Simulation summary

ωB97M-V//r2SCAN+rVV10 run on H-covered Si(001)-2×1 with rebonded SB steps, reaction BCl3(g) + H* → BCl2* + HCl(g) (exchange with a surface group; the two bonds swap partners) at a surface Si atom that is rebonded to a step, periodic surface cell, 4.73 nm² (remark: not checked against measurements) finished: adsorption energy of the reactant before it reacts (negative values mean binding) = -0.37 eV, E_rxn (separated products vs. separated reactants) = 0.66 eV, reaction energy ΔE, separated reactants → adsorbed products (before desorption) = 0.37 eV, ΔE_des of the gaseous product = 0.29 eV
ωB97M-V/C-PCM//B3LYP-D4 run on the aqueous oxidation of the Si-Si bond of Si(SiH3)(CH3)(OH)-SiH3 (a cluster model of silicon with carbon) by H2O2, 3 further explicit waters, etchant at 1 mol/L, multistep oxidation (remark: this method missed its lab check) finished: ΔG‡(25 °C, largest rise from reactants or any earlier minimum) = 122.9 kJ mol⁻¹, log10(k_Eyring/s⁻¹) per bond at 25 °C with 1 mol/L etchant = -8.7